Calculated properties

According to r²SCAN+rVV10//rev-vdW-DF2, O2(ad) on a Ru(0001) slab preloaded with 1.3 C5H4Et groups per nm² (periodic surface cell of 1.59 square nanometres) (remark: the same calculation in rev-vdW-DF2 missed its lab check on clean surfaces; an adsorbed state may be short-lived; only a state on top of the layer, and a chemisorbed one may have been missed) has an adsorption energy (negative if bound) of -0.14 eV.
According to r²SCAN+rVV10, Mo(C6H6)2 adsorbed on bare Co(0001) (coverage 1.19 per nm², intact) (remark: this method missed its lab check; partly dissociated, with a bond stretched by over 18%) has an adsorption energy (negative if bound) of -1.70 eV.
At the r²SCAN+rVV10 level, SiH3(NMe2) adsorbed on fluorinated bixbyite In2O3(111), with 3.4 bridging F per nm² (not dissociated, surface concentration 0.56E14 cm-2) (remark: not checked against measurements; at best metastable, as a reacted form is lower in r2SCAN+rVV10; a bond of the surface opens) shows an adsorption energy (negative if bound) of -1.33 eV.
At the ωB97M-V//r²SCAN+rVV10 level, AsH3 on amorphous InGaZnO4 with 6.9 OH/nm² (not dissociated, surface concentration 0.86E14 cm-2) (remark: not checked against measurements; one small patch, and a learned potential made the glass; the surface is metastable, as it has a lower form) shows an adsorption energy (negative if bound) of -0.46 eV.
According to HSE06-D3//r²SCAN+rVV10, SiMe3(OH) adsorbed on α-quartz SiO2(0001) with 9.7 geminal silanols per nm² (coverage 0.70 per nm², intact) (remark: the same calculation in r2SCAN+rVV10 missed its lab check) has an adsorption energy (negative if bound) of -0.81 eV.
At the r²SCAN+rVV10 level, SiH(NMe2)3 adsorbed on β-Si3N4(0001) with 6.0 NH2 and 6.0 NH per nm² (not dissociated, surface concentration 0.67E14 cm-2) (remark: not checked against measurements) shows an adsorption energy (negative if bound) of -0.71 eV.
According to RPBE//rev-vdW-DF2, TaF5 on the Si-terminated (10-12) surface of TaSi2 (remark: the same calculation in rev-vdW-DF2 missed its lab check) has an adsorption energy (negative if bound) of 0.06 eV and a formation energy (against Ta(s), HF(g) and H2(g)) of -5.20 eV.
According to rev-vdW-DF2, AlBr adsorbed on Mo(321) (remark: this method missed its lab check; some starts fell apart, so it may be short-lived) has an adsorption energy (negative if bound) of -3.80 eV and a formation energy (against Al(s), HBr(g) and H2(g)) of -3.42 eV.
At the r²SCAN+rVV10 level, MeOH adsorbed on Si0.5Ge0.5(100)-(2×1), with one Cl on each dimer atom (not dissociated, surface concentration 0.82E14 cm-2) (remark: not checked against measurements; one random arrangement of the alloy) shows an adsorption energy (negative if bound) of -0.34 eV.
According to RPBE-D3//r²SCAN+rVV10, HfCl4 on Si(100)-(2×1) with each dimer atom capped by a single H (not dissociated, surface concentration 0.85E14 cm-2) (remark: not checked against measurements) has an adsorption energy (negative if bound) of -0.43 eV.
At the RPBE-D3//r²SCAN+rVV10 level, HCHO-adsorbed hydroxylated α-Al2O3 (0001) surface, 15.3 bridging OH groups/nm² (not dissociated, surface concentration 0.73E14 cm-2) (remark: not checked against measurements) shows an adsorption energy (negative if bound) of -0.47 eV.
At the r²SCAN+rVV10 level, atomic N adsorbed on fluorinated rutile TiO2(110), with 5.2 terminal F and 5.2 bridging F per nm² (coverage 0.87 per nm²) (remark: not checked against measurements; depends on the slab's thickness; the surface is metastable, as it has a lower form) shows an adsorption energy (negative if bound) of -0.33 eV and an adsorption energy (against half a free N2 molecule) of 4.46 eV.